glassy InGaZnO4, O atom (bonded to 1 Ga and 3 Zn; 1.97 Å from the defect) at interstitial H (charge +1; as a hydroxyl; nearest metals Zn at 2.3 Å, In at 2.5 Å, In at 2.6 Å, Ga at 2.8 Å and Zn at 3.0 Å) by HSE06 on r²SCAN geometries (remark: such values missed their lab check; a learned potential made the glass; the sign means little, as η is near 1) -> ¹⁷O QCC (C_Q) -3.79 MHz